Simulation summary

compound	symmetry	functional	result
Ca6PtI10	P-3m1	r2SCAN	formation energy -1.71 eV/atom
Na3AuO	Pm-3m	r2SCAN+rVV10	formation energy -0.90 eV/atom
CaFe2O5	Pmmn, no. 59	r2SCAN	V/N 12.2 Å³/atom
Sc3CrO6	R-3, no. 148	r2SCAN	highest magnetic moment on any atom 2.43 μB; saturation magnetic polarisation J_s 0.00 T; min(E_non-FM) − E_FM -1 meV per magnetic atom